DFT results

| Compound | Symmetry | Case | Method | E_vac − EF [eV] |
|---|---|---|---|---|
| (11-20) CoPt2Cu2 surface | R3m, no. 160 | 6.7 Å film | GGA-PBEsol | 4.82 |